Simulation summary

reduced-density amorphous InGaZnO4 (ρ = 5.24 g cm⁻³), O atom (neighbours Zn at 1.92 Å (which has 3 O), Ga at 1.92 Å (4 O), Zn at 1.99 Å (4 O); 2.44 Å from the defect) at an O vacancy holding one H (charge +1; as H on metal; the missing O was bonded to 2 Ga and 1 Zn; nearest metals Ga at 1.8 Å, Ga at 2.1 Å, Zn at 2.7 Å, In at 3.6 Å and In at 3.9 Å) / LAK on r2SCAN geometries (remark: such values missed their lab check; a learned potential made the glass) / ¹⁷O quadrupole coupling C_Q (eQV_zz/h): 3.41 MHz / EFG asymmetry parameter η: 0.28